DFT results

When an O atom (bonded to 2 Si at 1.65 to 1.66 Å with an angle of 156°; 1.9 Å from the defect's centre; at the interface) at a Si vacancy (charge 0; 0.6 Å into the Si from the interface) in a stack of structural model 3 of SiO2 on (001)-oriented Si is calculated with HSE06 (remark: one small model of the interface; includes a wider rearrangement of the stack; atoms move off their sites), the net charge on O from ground-state IAO population analysis is -0.89 e.

When an O atom (bonded to 2 Zr at 2.02 to 2.12 Å and 1 Hf at 2.12 Å; 2.1 Å into the orthorhombic Hf0.5Zr0.5O2 from the interface) in a stack of orthorhombic Hf0.5Zr0.5O2(100) on amorphous Al2O3 is calculated with HSE06 (remark: one small model of the interface; the alloy is an ordered stand-in), the net charge on O from ground-state IAO population analysis is -0.78 e.